rev-vdW-DF2//r2SCAN+rVV10 predicts that the reaction O-AlMe2* + AcOH → O-AlMe(OAc)* + CH4 (co-reactant's ligand exchange; following O-H* + AlMe3 → O-AlMe2* + CH4; the grafted Al is bonded to one O and one OH of the surface) on α-cristobalite SiO₂(101) slab with 4.9 single Si–OH groups per square nanometer of surface (periodic cell with a 1.63 nm² cross section) (remark: not checked against measurements; includes a rearrangement of the surface) has a pre-reaction adsorption energy (negative = energetically favorable) of -0.92 eV.